ordered Sn0.1Si0.4Ge0.5 in No. 160, ε_biax = -1% in the (11-20) plane
functional: DFT (PBE)
strain perpendicular to the (11-20) plane: 0.554 %

Sr2IrNiO6 in No. 87, under 12 GPa pressure
functional: optB88-vdW
total DOS at the Fermi energy: 0.464 states/eV per atom
spin polarization near E_F: 24.27 %
largest local magnetic moment (spin contribution): 1.537 μ_B

NaLiMn3O7 in Fmmm
functional: PBE+U
largest local magnetic moment (spin contribution): 3.140 μ_B

Nb2CN in No. 139
functional: PET-OMAD-S (machine-learned potential)
atomic volume: 10.8 Å3/atom